DFT results

monoclinic Fe7Bi5O18 (space group C2) / r2SCAN meta-GGA / highest magnetic moment on any atom: 3.89 μB / spontaneous magnetization: 0.14 T / energy advantage of parallel spin alignment over the best alternative arrangement: -256 meV per magnetic atom
tetragonal GaCuO (space group I4/mmm) / r2SCAN meta-GGA / computed electronic band gap: 0.00 eV
triclinic WSnTiO7 (space group P-1) / r²SCAN+rVV10 / density: 6.73 g/cm^3 / energy relative to the most stable decomposition products: 14 meV atom⁻¹ / E_coh: 6.19 eV atom⁻¹
monoclinic Y2Ba2S5 (space group C2/m) / r2SCAN meta-GGA / E_form: -2.38 eV atom⁻¹
tetragonal InHg2AgTe4 (space group I-4) / r²SCAN+rVV10 / V/N: 34.1 Å^3/atom
orthorhombic NbRbCs2Se4 (space group Pnma) / HSEsol / V/N: 37.7 Å^3/atom
orthorhombic AuZrMg2 (space group Ama2) / r2SCAN meta-GGA / V/N: 19.9 Å^3/atom
hexagonal Zn2Sc (space group P6_3/mmc), (10-12) surface / r2SCAN meta-GGA / vacuum work function: 3.51 eV